- amorphous indium-zinc oxide (1:2 In:Zn), O atom (neighbours Zn at 1.90 Å (which has 4 O), Zn at 2.07 Å (4 O), In at 2.24 Å (5 O), In at 2.26 Å (6 O)), defect-free, melt-quenched sample 4, broadened by 1 eV, energy scale aligned to the experimental peak of ZnO: r²SCAN with a full core hole (remark: such values missed their lab check; a learned potential made the glass) onset of the O K-edge absorption (where the cross-section reaches 0.25 Mb) 531.63 eV, centroid of the O K-edge absorption (over 528 to 548 eV) 538.29 eV, peak energy of the O K-edge absorption (1st of 3 peaks) 533.2 eV, peak energy of the O K-edge absorption (2nd of 3 peaks) 537.4 eV, peak energy of the O K-edge absorption (3rd of 3 peaks) 545.3 eV
- amorphous InGaZnO4 cooled from the melt at 270 K/ps, O atom (neighbours Ga at 1.82 Å (which has 4 O), Zn at 1.95 Å (4 O), In at 2.09 Å (3 O); 2.6 Å from the defect) at an O vacancy (charge 0; the missing O was bonded to 1 In and 3 Zn; nearest metals In at 1.4 Å, Zn at 1.7 Å, Zn at 2.1 Å, Zn at 2.4 Å and Ga at 3.7 Å), broadening width 1 eV, energies corrected to reproduce the experimental peak in ZnO: r²SCAN with a full core hole (remark: such values missed their lab check; a learned potential made the glass) onset of the O K-edge absorption (where the cross-section reaches 0.25 Mb) 531.84 eV, centroid of the O K-edge absorption (over 528 to 548 eV) 538.66 eV, peak energy of the O K-edge absorption (1st of 2 peaks) 535.0 eV, peak energy of the O K-edge absorption (2nd of 2 peaks) 546.7 eV
- a-In–Ga–Zn–O with cation ratio In:Ga:Zn = 1:4:1, O atom (of those within 4 Å) whose 1s level changes most at an O vacancy (charge 0): r²SCAN with a full core hole (remark: such values missed their lab check; a learned potential made the glass; some sites may ionize in a larger cell; some sites include a lasting rearrangement of the glass) onset of the O K-edge absorption (where the cross-section reaches 0.25 Mb, with 1 eV broadening, calibrated to ZnO's measured peak, mean over the 3 sites where it's bonded to 1 In, 1 Ga and 1 Zn) 531.82 eV, centroid of the O K-edge absorption (over 528 to 548 eV, with 1 eV broadening, calibrated to ZnO's measured peak, mean over 32 sites) 538.70 eV, centroid of the O K-edge absorption (over 528 to 548 eV, with 1 eV broadening, calibrated to ZnO's measured peak, lowest of 32 sites) 538.32 eV, centroid of the O K-edge absorption (over 528 to 548 eV, with 1 eV broadening, calibrated to ZnO's measured peak, highest of 32 sites) 539.63 eV, scatter (1σ) of the centroid of the O K-edge absorption (over 32 sites) 0.28 eV, centroid of the O K-edge absorption (over 528 to 548 eV, with 1 eV broadening, calibrated to ZnO's measured peak, mean over the 8 sites where it's bonded to 3 Ga) 538.80 eV
- a-In–Ga–Zn–O with cation ratio In:Ga:Zn = 3:2:1, O atom (neighbours Ga at 2.02 Å (which has 5 O), In at 2.09 Å (5 O), In at 2.12 Å (4 O), In at 2.35 Å (6 O)), defect-free, melt-quenched sample 5, broadened by 1 eV, energy scale aligned to the experimental peak of ZnO: LAK with a full core hole on r²SCAN geometries (remark: such values missed their lab check; a learned potential made the glass) onset of the O K-edge absorption (where the cross-section reaches 0.25 Mb) 531.83 eV, centroid of the O K-edge absorption (over 528 to 548 eV) 538.32 eV, peak energy of the O K-edge absorption (1st of 4 peaks) 533.3 eV, peak energy of the O K-edge absorption (2nd of 4 peaks) 536.0 eV, peak energy of the O K-edge absorption (3rd of 4 peaks) 537.8 eV, peak energy of the O K-edge absorption (4th of 4 peaks) 539.3 eV
- amorphous indium-gallium oxide (1:2 In:Ga), hydroxyl's O at interstitial H (charge +1): LAK with a full core hole on r²SCAN geometries (remark: such values missed their lab check; a learned potential made the glass; some sites aren't minima in HSE06; some sites include a lasting rearrangement of the glass) onset of the O K-edge absorption (where the cross-section reaches 0.25 Mb, with 1 eV broadening, calibrated to ZnO's measured peak, mean over the 10 sites where it's bonded to 1 In and 1 Ga) 533.64 eV, onset of the O K-edge absorption (where the cross-section reaches 0.25 Mb, with 1 eV broadening, calibrated to ZnO's measured peak, mean over the 4 sites where it's bonded to 1 In and 2 Ga) 534.03 eV, centroid of the O K-edge absorption (over 528 to 548 eV, with 1 eV broadening, calibrated to ZnO's measured peak, mean over 32 sites) 539.56 eV, centroid of the O K-edge absorption (over 528 to 548 eV, with 1 eV broadening, calibrated to ZnO's measured peak, lowest of 32 sites) 538.92 eV, centroid of the O K-edge absorption (over 528 to 548 eV, with 1 eV broadening, calibrated to ZnO's measured peak, highest of 32 sites) 539.94 eV, scatter (1σ) of the centroid of the O K-edge absorption (over 32 sites) 0.24 eV
- amorphous indium-zinc oxide (5:1 In:Zn), O atom (neighbours Zn at 1.95 Å (which has 4 O), In at 2.16 Å (5 O), In at 2.17 Å (6 O), In at 2.47 Å (5 O)), defect-free, melt-quenched sample 5, broadened by 1 eV, energy scale aligned to the experimental peak of ZnO: r²SCAN with half a core hole (remark: such values missed their lab check; a learned potential made the glass) onset of the O K-edge absorption (where the cross-section reaches 0.25 Mb) 531.55 eV, centroid of the O K-edge absorption (over 528 to 548 eV) 538.28 eV, peak energy of the O K-edge absorption (1st of 3 peaks) 534.3 eV, peak energy of the O K-edge absorption (2nd of 3 peaks) 538.5 eV, peak energy of the O K-edge absorption (3rd of 3 peaks) 546.4 eV
- amorphous In-Ga oxide (In:Ga = 2:1), O atom (neighbours Ga at 1.90 Å (which has 5 O), Ga at 1.91 Å (4 O), In at 2.25 Å (6 O), In at 2.43 Å (6 O); 3.97 Å from the defect) at an O vacancy (charge +2; the missing O was bonded to 1 In and 2 Ga; nearest metals Ga at 2.1 Å, In at 2.4 Å, Ga at 2.6 Å, In at 3.3 Å and In at 3.3 Å), 1 eV broadening, energy scale calibrated to ZnO's measured peak: LAK with a full core hole on r²SCAN geometries (remark: such values missed their lab check; a learned potential made the glass) onset of the O K-edge absorption (where the cross-section reaches 0.25 Mb) 532.23 eV, centroid of the O K-edge absorption (over 528 to 548 eV) 538.78 eV, peak energy of the O K-edge absorption (1st of 3 peaks) 533.9 eV, peak energy of the O K-edge absorption (2nd of 3 peaks) 537.8 eV, peak energy of the O K-edge absorption (3rd of 3 peaks) 543.7 eV
- amorphous gallium-zinc oxide (2:1 Ga:Zn), mean spectrum of 8 random O atoms, defect-free, melt-quenched sample 2, broadened by 1 eV, energy scale aligned to the experimental peak of ZnO: r²SCAN with a full core hole (remark: such values missed their lab check; a learned potential made the glass) onset of the O K-edge absorption (where the cross-section reaches 0.25 Mb) 532.47 eV, centroid of the O K-edge absorption (over 528 to 548 eV) 538.69 eV, peak energy of the O K-edge absorption (the only peak) 535.0 eV
- amorphous Ga-Zn oxide (Ga:Zn = 1:2), O atom (neighbours Ga at 1.86 Å (which has 4 O), Ga at 1.94 Å (5 O), Zn at 2.10 Å (4 O)), defect-free, quenched sample 6, 1 eV broadening, energy scale calibrated to ZnO's measured peak: LAK with a full core hole on r²SCAN geometries (remark: such values missed their lab check; a learned potential made the glass) onset of the O K-edge absorption (where the cross-section reaches 0.25 Mb) 532.24 eV, centroid of the O K-edge absorption (over 528 to 548 eV) 538.35 eV, peak energy of the O K-edge absorption (1st of 2 peaks) 534.0 eV, peak energy of the O K-edge absorption (2nd of 2 peaks) 542.8 eV
- amorphous indium-zinc oxide (1:5 In:Zn), O atom (neighbours Zn at 1.96 Å (which has 4 O), Zn at 1.97 Å (4 O), Zn at 2.02 Å (5 O), In at 2.14 Å (6 O)), defect-free, melt-quenched sample 5, broadened by 1 eV, energy scale aligned to the experimental peak of ZnO: r²SCAN with a full core hole (remark: such values missed their lab check; a learned potential made the glass) onset of the O K-edge absorption (where the cross-section reaches 0.25 Mb) 532.16 eV, centroid of the O K-edge absorption (over 528 to 548 eV) 538.64 eV, peak energy of the O K-edge absorption (1st of 3 peaks) 534.9 eV, peak energy of the O K-edge absorption (2nd of 3 peaks) 537.4 eV, peak energy of the O K-edge absorption (3rd of 3 peaks) 546.5 eV
- a-In–Ga–Zn–O with cation ratio In:Ga:Zn = 2:3:1, O atom (neighbours Ga at 1.90 Å (which has 3 O), Zn at 1.94 Å (4 O), In at 2.13 Å (5 O); 1.94 Å from the defect) at an O vacancy (charge 0; the missing O was bonded to 2 In, 1 Ga and 1 Zn; nearest metals Ga at 1.6 Å, In at 1.7 Å, Zn at 2.1 Å, In at 2.5 Å and In at 3.5 Å), broadening width 1 eV, energies corrected to reproduce the experimental peak in ZnO: r²SCAN with half a core hole (remark: such values missed their lab check; a learned potential made the glass) onset of the O K-edge absorption (where the cross-section reaches 0.25 Mb) 531.19 eV, centroid of the O K-edge absorption (over 528 to 548 eV) 538.26 eV, peak energy of the O K-edge absorption (1st of 4 peaks) 533.1 eV, peak energy of the O K-edge absorption (2nd of 4 peaks) 535.7 eV, peak energy of the O K-edge absorption (3rd of 4 peaks) 540.0 eV, peak energy of the O K-edge absorption (4th of 4 peaks) 545.5 eV
- amorphous Ga-Zn oxide (Ga:Zn = 1:5), O atom (neighbours Zn at 1.91 Å (which has 4 O), Zn at 1.93 Å (4 O), Zn at 1.95 Å (4 O)), defect-free, quenched sample 7, 1 eV broadening, energy scale calibrated to ZnO's measured peak: LAK with a full core hole on r²SCAN geometries (remark: such values missed their lab check; a learned potential made the glass) onset of the O K-edge absorption (where the cross-section reaches 0.25 Mb) 531.34 eV, centroid of the O K-edge absorption (over 528 to 548 eV) 538.21 eV, peak energy of the O K-edge absorption (1st of 5 peaks) 532.5 eV, peak energy of the O K-edge absorption (2nd of 5 peaks) 534.2 eV, peak energy of the O K-edge absorption (3rd of 5 peaks) 536.6 eV, peak energy of the O K-edge absorption (4th of 5 peaks) 539.0 eV
- a-In–Ga–Zn–O with cation ratio In:Ga:Zn = 2:1:3, O atom (neighbours Ga at 1.89 Å (which has 5 O), Zn at 1.96 Å (4 O), Zn at 2.02 Å (4 O)), defect-free, melt-quenched sample 1, broadened by 1 eV, energy scale aligned to the experimental peak of ZnO: LAK with a full core hole on r²SCAN geometries (remark: such values missed their lab check; a learned potential made the glass) onset of the O K-edge absorption (where the cross-section reaches 0.25 Mb) 531.94 eV, centroid of the O K-edge absorption (over 528 to 548 eV) 538.33 eV, peak energy of the O K-edge absorption (1st of 3 peaks) 533.7 eV, peak energy of the O K-edge absorption (2nd of 3 peaks) 535.8 eV, peak energy of the O K-edge absorption (3rd of 3 peaks) 544.3 eV
- amorphous indium-gallium oxide (3:1 In:Ga), O atom (neighbours In at 2.06 Å (which has 5 O), In at 2.09 Å (4 O), In at 2.14 Å (6 O); 3.53 Å from the defect) at an O vacancy (charge +2; the missing O was bonded to 3 In; nearest metals In at 2.5 Å, In at 2.6 Å, In at 2.9 Å, Ga at 3.1 Å and In at 3.2 Å), broadening width 1 eV, energies corrected to reproduce the experimental peak in ZnO: r²SCAN with half a core hole (remark: such values missed their lab check; a learned potential made the glass; includes a lasting rearrangement of the glass) onset of the O K-edge absorption (where the cross-section reaches 0.25 Mb) 530.84 eV, centroid of the O K-edge absorption (over 528 to 548 eV) 538.32 eV, peak energy of the O K-edge absorption (1st of 6 peaks) 533.1 eV, peak energy of the O K-edge absorption (2nd of 6 peaks) 535.9 eV, peak energy of the O K-edge absorption (3rd of 6 peaks) 538.5 eV, peak energy of the O K-edge absorption (4th of 6 peaks) 541.0 eV
- amorphous gallium-zinc oxide (1:1 Ga:Zn), O atom (neighbours Ga at 1.83 Å (which has 4 O), Ga at 1.86 Å (4 O), Zn at 1.94 Å (4 O)), defect-free, melt-quenched sample 4, broadened by 1 eV, energy scale aligned to the experimental peak of ZnO: r²SCAN with half a core hole (remark: such values missed their lab check; a learned potential made the glass) onset of the O K-edge absorption (where the cross-section reaches 0.25 Mb) 532.67 eV, centroid of the O K-edge absorption (over 528 to 548 eV) 539.29 eV, peak energy of the O K-edge absorption (the only peak) 537.6 eV
- amorphous In-Zn oxide (In:Zn = 1:3), mean spectrum of 56 random O atoms, defect-free, 1 eV broadening, energy scale calibrated to ZnO's measured peak: LAK with a full core hole on r²SCAN geometries (remark: such values missed their lab check; a learned potential made the glass) onset of the O K-edge absorption (where the cross-section reaches 0.25 Mb) 531.77 eV, centroid of the O K-edge absorption (over 528 to 548 eV) 538.44 eV, peak energy of the O K-edge absorption (the only peak) 534.3 eV
- amorphous gallium-zinc oxide (5:1 Ga:Zn), O atom (neighbours Ga at 1.85 Å (which has 4 O), Ga at 1.90 Å (4 O), Ga at 1.94 Å (3 O); 2.88 Å from the defect) at an O vacancy (charge 0; the missing O was bonded to 2 Ga and 1 Zn; nearest metals Ga at 1.6 Å, Ga at 1.7 Å, Zn at 2.6 Å, Ga at 3.0 Å and Ga at 3.3 Å), broadening width 1 eV, energies corrected to reproduce the experimental peak in ZnO: r²SCAN with a full core hole (remark: such values missed their lab check; a learned potential made the glass) onset of the O K-edge absorption (where the cross-section reaches 0.25 Mb) 533.25 eV, centroid of the O K-edge absorption (over 528 to 548 eV) 538.59 eV, peak energy of the O K-edge absorption (the only peak) 535.1 eV
- amorphous indium-zinc oxide (2:1 In:Zn), O atom (neighbours In at 2.09 Å (which has 4 O), In at 2.17 Å (6 O), In at 2.24 Å (6 O), In at 2.31 Å (6 O)), defect-free, melt-quenched sample 1, broadened by 1 eV, energy scale aligned to the experimental peak of ZnO: r²SCAN with half a core hole (remark: such values missed their lab check; a learned potential made the glass) onset of the O K-edge absorption (where the cross-section reaches 0.25 Mb) 531.35 eV, centroid of the O K-edge absorption (over 528 to 548 eV) 538.29 eV, peak energy of the O K-edge absorption (1st of 2 peaks) 533.4 eV, peak energy of the O K-edge absorption (2nd of 2 peaks) 538.7 eV
- a-In–Ga–Zn–O with cation ratio In:Ga:Zn = 1:3:6, O atom (neighbours Zn at 1.90 Å (which has 4 O), Zn at 1.97 Å (4 O), In at 2.11 Å (6 O)), defect-free, melt-quenched sample 8, broadened by 1 eV, energy scale aligned to the experimental peak of ZnO: LAK with a full core hole on r²SCAN geometries (remark: such values missed their lab check; a learned potential made the glass) onset of the O K-edge absorption (where the cross-section reaches 0.25 Mb) 531.46 eV, centroid of the O K-edge absorption (over 528 to 548 eV) 538.16 eV, peak energy of the O K-edge absorption (the only peak) 533.4 eV
- amorphous indium-gallium oxide (1:5 In:Ga), O atom (neighbours Ga at 1.87 Å (which has 4 O), Ga at 1.93 Å (4 O), Ga at 2.01 Å (4 O); 1.69 Å from the defect) at an O vacancy (charge +2; the missing O was bonded to 3 Ga; nearest metals Ga at 1.7 Å, Ga at 2.1 Å, Ga at 2.2 Å, Ga at 2.4 Å and Ga at 3.2 Å), broadening width 1 eV, energies corrected to reproduce the experimental peak in ZnO: r²SCAN with half a core hole (remark: such values missed their lab check; a learned potential made the glass) onset of the O K-edge absorption (where the cross-section reaches 0.25 Mb) 532.92 eV, centroid of the O K-edge absorption (over 528 to 548 eV) 538.81 eV, peak energy of the O K-edge absorption (1st of 3 peaks) 534.9 eV, peak energy of the O K-edge absorption (2nd of 3 peaks) 537.7 eV, peak energy of the O K-edge absorption (3rd of 3 peaks) 542.0 eV
- a-In–Ga–Zn–O with cation ratio In:Ga:Zn = 10:1:1, O atom (of a hydroxyl; neighbours Ga at 1.86 Å (which has 5 O), In at 2.24 Å (6 O); H at 0.996 Å; 1.0 Å from the defect) at interstitial H (charge +1; as a hydroxyl; nearest metals Ga at 2.4 Å, In at 2.6 Å, In at 2.8 Å, In at 2.9 Å and Zn at 3.2 Å), broadening width 1 eV, energies corrected to reproduce the experimental peak in ZnO: r²SCAN with half a core hole (remark: such values missed their lab check; a learned potential made the glass; includes a lasting rearrangement of the glass) onset of the O K-edge absorption (where the cross-section reaches 0.25 Mb) 533.87 eV, centroid of the O K-edge absorption (over 528 to 548 eV) 540.01 eV, peak energy of the O K-edge absorption (1st of 2 peaks) 536.0 eV, peak energy of the O K-edge absorption (2nd of 2 peaks) 540.3 eV